Within SG4, monoclinic Nb4Ir3Pt [P2/m, #10] (at 7.5 GPa) is found to have a calculated energy gap of 0.00 eV. Within DFT (PBEsol), tetragonal LiLuO2 [I4_1/amd, #141] (+1.5% biaxial strain in the (110) plane, other dimensions held) is found to have an electron effective mass of 0.42 mₑ. Within DFT (PBEsol), trigonal WInO4 [P-3m1, #164] (-2% biaxial strain in the (10-10) plane) is found to have a mean atomic volume of 17.7 Å³/atom. Ti4RuAu [P4/mmm] was studied in PET-OMat-S (machine-learned potential), where its Voigt–Reuss–Hill shear modulus equals 60.32 GPa, its Young's modulus E in the Hill approximation equals 158.1 GPa, its C11 equals 241.6 GPa, its C12 equals 77.93 GPa, its C13 equals 115.2 GPa and its C33 equals 161.6 GPa. Within DFT-LDA, rhombohedral cadmium(II) selenide [R-3m, #166] (on the lattice of CdTe) is found to have a calculated energy gap of 0.35 eV. In the lab, unstrained CdSe (phase not stated) shows a band gap of 1.74 eV (direct, approximate). Within r2SCAN-L, trigonal NbWZr2S8 [P3m1, #156] is found to have a near-Fermi-level density of states (DOS, window half-width ≈ 0.4 eV) of 0.344 states/eV per atom. Cd7Se3Te4 [R3m] was studied in Stillinger-Weber (force field), where its C44 equals 21.69 GPa, its ν_VRH equals 0.284, its polycrystalline P-wave velocity equals 3.663 km s⁻¹, its aggregate shear-wave velocity VS equals 2.010 km s⁻¹ and its θD from elastic constants equals 212.0 K. Within DFT (PBEsol), hexagonal CsY2TlTe4 [P-6m2, #187] (+2.4% biaxial strain in the (0001) plane) is found to have an electron effective mass of 0.51 mₑ. hexagonal W2MoTe6 [P-6m2, #187] was studied in r2SCAN+rVV10, where its lattice parameter along the a axis equals 3.544 Å, its c lattice constant equals 22.07 Å, its ρ equals 8.501 g/cc and its mean nearest-neighbour distance equals 2.725 Å. Within HSE06 hybrid DFT, monoclinic NiPtBi3 [P2_1/m, #11] (+1.5% uniaxial strain along [001]) is found to have a mean atomic volume of 23.2 Å³/atom. rhombohedral K2FeRuO6 [R3m, #160] (-1.5% uniaxial strain along [0001]) was studied in SevenNet-l3i5 (machine-learned potential), where its mean atomic volume equals 14.5 Å³/atom. triclinic C10H7I2NO3S [P-1, #2] was studied in r2SCAN meta-GGA (remark: doubtful: it includes the strain energy of another functional's geometry), where its E_form equals -0.23 eV per atom. hexagonal niobium(IV) sulfide [P6_3/mmc, #194] (-3% uniaxial strain along [11-20]) was studied in GFN1-xTB (tight binding) (remark: doubtful: it relaxed to a cell whose proportions differ from the given one's by over 8%), where its mean atomic volume equals 15.3 Å³/atom. Within HSE06 hybrid DFT, orthorhombic CaScCuS3 [Cmcm, #63] is found to have a calculated energy gap of 1.90 eV. rhombohedral Fe4CoAl2 [R-3m, #166] (on the lattice of Fe4CoGa2) was studied in DFT (PBEsol), where its mean nearest-neighbour distance equals 2.400 Å and its average distance from the Al site to its 14 nearest neighbors equals 2.631 Å. monoclinic VSCl [C2/m, #12] (-0.8% uniaxial strain along [010]) was studied in rev-vdW-DF2, where its E_strained − E_unstrained equals 0.621 meV/atom and its σ_uniaxial (tensile > 0) equals -0.890 GPa.